Simulation summary

| Formula | Space group | Case | Method | Remark | Result |
|---|---|---|---|---|---|
| Mg4Rh7As6 | Im-3m, no. 229 | - | OFR2 | - | N(E) within ~0.4 eV of E_F 0.353 states/eV per atom |
| half-Heusler NiMnSb | - | (110) facet, d_slab = 10.3 Å | PBEsol | - | specific surface energy 1.44 J m-2 |
| Li3AlGa2O6 | Cm, no. 8 | (010) facet, d_slab = 13.8 Å | HSE12 | - | calculated energy band gap 3.78 eV |
| ordered ScHf0.5Zr1.5Al3 | Imm2, no. 44 | - | r2SCAN | - | crystallographic density D_x 5.094 g cm⁻³; average nearest-neighbor distance 2.971 Å; unit cell dimension a 4.286 Å; length of lattice vector b 8.322 Å; unit-cell edge length c 12.87 Å; average bond length from Zr to its 12 closest atoms 3.001 Å |
| ordered Mg0.5Cd0.5S0.5Se0.5 | P4/mmm, no. 123 | (110) facet, d_slab = 8.2 Å | HISS | doubtful: this k-mesh is coarse for a metal | electron affinity 4.42 eV |
| Hf2ZrAlN | Cmc21 | - | PET-OMAD-S (machine-learned potential) | - | speed of sound (shear waves, polycrystal) 2.870 km/s; elastic-constant Debye temperature T_D 371.8 K |
| Pd8Cd3Ga | P1, no. 1 | - | PBEsol | - | average volume per atom 15.5 Å³ per atom |
| La6NiSn2 | Fm-3m, no. 225 | (111) facet, d_slab = 5.9 Å | PBEsol | - | N(E) within ~0.2 eV of E_F 1.388 states/eV per atom |
| YSc7N8 | Fm-3m, no. 225 | neutral Sc vacancy (V_Sc) (site 2 of 2), vs. pure elements, 32 atoms/cell | r2SCAN | - | defect formation enthalpy ΔH_f 10.67 eV |
| BaCu2Al | C2/m, no. 12 | - | HISS | doubtful | N(E) within ~0.4 eV of E_F 0.486 states/eV per atom |
| Mg4PbP2As2 | P4/mmm, no. 123 | neutral Pb vacancy (V_Pb), vs. pure elements, 36 atoms/cell | LDA | doubtful: it includes the strain energy of another functional's geometry | defect formation enthalpy ΔH_f 2.34 eV |
| CoPt2Ni4 | R3m | - | LDA | doubtful: it includes the strain energy of another functional's geometry | formation enthalpy 0.08 eV per atom |
| LaScCu3Ni | P3m1 | - | r2SCAN | - | crystallographic density D_x 6.774 g cm⁻³; average nearest-neighbor distance 2.605 Å; unit cell dimension a 4.200 Å; unit-cell edge length c 6.951 Å; average bond length from Cu to its 7 closest atoms 2.625 Å; average bond length from Ni to its 7 closest atoms 2.603 Å |
| Mg3Zn2Sn | P4/mmm, no. 123 | neutral Mg-on-Sn antisite defect (Mg_Sn), supercell size: 54 atoms | optB88-vdW | - | N(E) within ~0.4 eV of E_F 0.370 states/eV per atom |
| ordered Cs0.5Rb0.5MnBr3 | P-6m2, no. 187 | - | PBEsol | not the ground state | net spin moment 1.00 μB/atom |
| BaIrSnGe | P4/nmm, no. 129 | substitutional Pt on the Ir site (Pt_Ir), 1 out of 8 | LDA | - | N(E) within ~0.4 eV of E_F 0.494 states/eV per atom |
| ordered Hf0.5Zr0.5GeO4 | P-1, no. 2 | - | SevenNet-l3i5 (machine-learned potential) | - | G_Hill 99.54 GPa; Young's modulus (Voigt–Reuss–Hill average) 256.3 GPa; highest zone-center phonon frequency of the computed cell 770.6 cm^-1; formation energy referenced to the P21/c phases of ZrGeO4 and HfGeO4 0.467 meV atom⁻¹; Poisson's ratio ν_H in the Hill approximation 0.287; longitudinal wave velocity of the polycrystalline aggregate 7.086 km/s |
| RhPt2Al3 | - | (110) thin film, ~8 Å thick, outermost Al replaced by Cu | PBEsol | - | N(E) within ~0.2 eV of E_F 0.463 states/eV per atom |
| NiAu6Cu5 | Immm, no. 71 | - | HSE03 | - | N(E) within ~0.4 eV of E_F 0.284 states/eV per atom |
| In3AlSb4 | Cm | P substituting for Sb (site 6 of 8), 1 in 16 | r2SCAN | - | energy of substitution -0.05 eV |
| Li2O | Fm-3m | Be substituting for Li, 1 in 32 | r2SCAN | doubtful: the moment doesn't fit the electron count, so bands are partly filled on this k-mesh | total spin moment per cell 0.704 μ_B; max. atomic spin moment m_s 0.006 μ_B |
| Mo2Ru5 | R-3m, no. 166 | (0001) facet, d_slab = 15.5 Å | EV93 | - | N(E) within ~0.2 eV of E_F 1.149 states/eV per atom |
| ordered SnS0.5Te0.5 | Pmc2_1, no. 26 | (010) facet, d_slab = 13.8 Å | HSE06 | - | valence band maximum below the vacuum level 4.94 eV |
| Ca2AlSi | - | (010) thin film, thickness t ≈ 11 Å (ordered-cell indices), Zr substitution at the outermost Ca sites | HSE06 | - | calculated energy band gap 0.00 eV |